Simulation summary

We ran HSE06 on the complex formed by a Zn-for-Ga substitution and a Mn-for-Ga substitution in Ga1 N1 (charge +1, spin 1, about Cs symmetry, nucleus: Ga with 4 N at 1.92 to 2.02 Å, 3.19 Å from the atom with the most spin, mean of 2 alike) (remark: the isotropic part lacks core polarization) and found that its principal ⁶⁹Ga hyperfine value (smallest in size) is 26.9 MHz, its principal ⁶⁹Ga hyperfine value (middle in size) is 27.1 MHz and its principal ⁶⁹Ga hyperfine value (largest in size) is 32.9 MHz.